## Re3MoO12 (Im-3m), neutral O vacancy (next to 2 Re), 32-atom cell, from the pure elements
DFT-LDA results
remark: doubtful
formation energy: 4.53 eV

## Ta$_2$SiGe (#25), neutral Ge vacancy, supercell size: 32 atoms, reference: pure elements
GGA-PBEsol results
formation energy: 2.55 eV

## InGa$_3$Sb$_4$ (#115), neutral Sb antisite on the Ga site (site 1 of 2), supercell size: 32 atoms, reference: pure elements
r²SCAN results
formation energy: 1.93 eV

## HfSTe, neutral Hf vacancy in a sheet, 36-atom cell, from the pure elements
GGA-PBE results
formation energy: 4.31 eV

## diamond cubic Si (#227), neutral O in an interstitial position, supercell size: 32 atoms, reference: pure elements
vdW-DF-C09 results
remark: doubtful: it includes the strain energy of another functional's geometry
formation energy: -2.28 eV

## hP12-WB2 (P63/mmc), neutral B vacancy (site 2 of 3), 48-atom cell, B-rich
GGA-PBEsol results
remark: doubtful
formation energy: -0.43 eV

## CaZn$_2$Sb$_2$ (#164), neutral Zn vacancy, supercell size: 30 atoms, reference: pure elements
AM05 results
remark: doubtful: it includes the strain energy of another functional's geometry
formation energy: 0.81 eV

## W$_2$Mo$_2$S$_5$Se$_3$ (#6), neutral S antisite on the Mo site (next to 5 S and 1 Se), supercell size: 24 atoms, reference: pure elements
PBE+D3(BJ) results
formation energy: 5.57 eV

## Ba2ZnO3 (C2/c), neutral Zn interstitial, 24-atom cell, from the pure elements
GGA-PBE results
remark: doubtful: it includes the strain energy of another functional's geometry
formation energy: 4.06 eV

## HgSnCO (#160), neutral C vacancy, supercell size: 64 atoms, reference: pure elements
GGA-PBE results
formation energy: -0.02 eV

## Ba$_4$ICl$_7$ (#6), neutral Cl vacancy (site 6 of 7), supercell size: 24 atoms, reference: pure elements
r2SCAN+D4 results
remark: doubtful: it includes the strain energy of another functional's geometry
formation energy: 4.57 eV

## Nb$_6$AlSb (#200), neutral Al vacancy, supercell size: 32 atoms, reference: pure elements
PET-OMAD-S (machine-learned potential) results
formation energy: 3.95 eV